Calculated properties

Ir2Ni10Cu3Au (space group Pmmm) by GGA-PBEsol -> mean interatomic distance between gold and its 12 nearest neighbouring atoms 2.568 angstrom
PtPd4Ag2Au2 (space group Immm) by r²SCAN -> mean interatomic distance between gold and its 12 nearest neighbouring atoms 2.838 angstrom
Cu2Ag4Au2Al (space group Cm) by r²SCAN -> mean interatomic distance between gold and its 12 nearest neighbouring atoms 2.833 angstrom, mean interatomic distance between copper and its 12 nearest neighbouring atoms 2.800 angstrom
Au9Cu (space group P2/m) by r²SCAN -> mean interatomic distance between gold and its 12 nearest neighbouring atoms 2.923 angstrom
Li3Ag3Au5 (space group Cm) by r²SCAN -> mean interatomic distance between gold and its 12 nearest neighbouring atoms 2.855 angstrom, mean interatomic distance between silver and its 12 nearest neighbouring atoms 2.857 angstrom
CuAu3Ag6 (space group C2) by r²SCAN -> mean interatomic distance between gold and its 12 nearest neighbouring atoms 2.884 angstrom, mean interatomic distance between copper and its 12 nearest neighbouring atoms 2.856 angstrom
NbPd3Au5 (space group Imm2) by r²SCAN -> mean interatomic distance between gold and its 12 nearest neighbouring atoms 2.877 angstrom
Cu4Au4In (space group Cm) by GGA-PBEsol -> mean interatomic distance between gold and its 12 nearest neighbouring atoms 2.797 angstrom, mean interatomic distance between copper and its 12 nearest neighbouring atoms 2.757 angstrom
Ag4Au4Al (space group Cm) by r²SCAN -> mean interatomic distance between gold and its 12 nearest neighbouring atoms 2.897 angstrom
Ag4Au2Cu (space group Immm) by r²SCAN -> mean interatomic distance between gold and its 12 nearest neighbouring atoms 2.877 angstrom
Co4Pt6Ni2Cu3Au (space group P1) by GGA-PBEsol -> mean interatomic distance between gold and its 12 nearest neighbouring atoms 2.718 angstrom
CuAuAg3 (space group C2/c) by r²SCAN -> mean interatomic distance between gold and its 12 nearest neighbouring atoms 2.844 angstrom, mean interatomic distance between copper and its 12 nearest neighbouring atoms 2.838 angstrom
Ta3Cu2AuZn6 (space group Cmmm) by r²SCAN -> mean interatomic distance between gold and its 12 nearest neighbouring atoms 2.711 angstrom
IrAgAuZn6 (space group Cm) by r²SCAN -> mean interatomic distance between gold and its 12 nearest neighbouring atoms 2.783 angstrom, mean interatomic distance between silver and its 12 nearest neighbouring atoms 2.785 angstrom
RhPdAu7 (space group Imm2) by r²SCAN -> mean interatomic distance between gold and its 12 nearest neighbouring atoms 2.879 angstrom
Cu3AuAg6 (space group C2) by r²SCAN -> mean interatomic distance between gold and its 12 nearest neighbouring atoms 2.824 angstrom, mean interatomic distance between copper and its 12 nearest neighbouring atoms 2.798 angstrom